Computed values

LiAlTaP3 (Ama2) was studied in r2SCAN meta-GGA (remark: doubtful: it relaxed to a cell whose proportions differ from the given one's by over 8%), where its mean density of states in a window of roughly ±0.4 eV centred on EF equals 0.185 states/eV per atom.
Within DFT (PBEsol), Y2Ga3N5 (I4/mmm) (remark: without LO-TO splitting) is found to have a top zone-centre optical mode of 780 cm-1.